| compound | symmetry | case | theory | remark | result |
|---|---|---|---|---|---|
| NiSi | Pmmn | - | r2SCAN | - | mean density of states in a window of roughly ±0.4 eV centred on EF 0.260 states/eV per atom |
| Al4CuRu (101) | P4/mmm | slab thickness = 6.7 Å | PBEsol | - | mean nearest-neighbour distance 2.440 Å; vertical distance between the film's topmost and bottommost nuclei 4.590 Å; shortest interatomic distance 2.414 Å |
| MgO6Zn5 | R3 | neutral O vacancy (site 3 of 4), 24-atom cell, chemical potentials of the pure elements | MACE-MPA-0 (machine-learned potential) | - | formation energy 4.79 eV |
| AlInNAs | P3m1 | - | RPBE | - | computed energy band gap 0.00 eV |
| AlBi2FeO6 | R3 | Sn substitutional on Bi (site 1 of 2), substituted fraction x = 1/8 | PBEsol | not the ground state | net μ_spin per cell 19 μB; largest local magnetic moment (spin contribution) 3.882 μB |
| AlGa2In2N6Sc | Cm | - | PET-OMat-S (machine-learned potential) | - | transverse sound velocity vt of the polycrystalline aggregate 3.531 km s⁻¹; Debye temperature ΘD from the average sound velocity 494.4 K |
| GaIn5P6 (10-10) | P31m | slab thickness = 18.7 Å | PW91 | - | computed energy band gap 0.96 eV |
| Cl6K2Pd (111) | Fm-3m | slab thickness = 5.7 Å | r2SCAN | doubtful: it includes the strain energy of another functional's geometry | surface energy γ 0.10 J m-2 |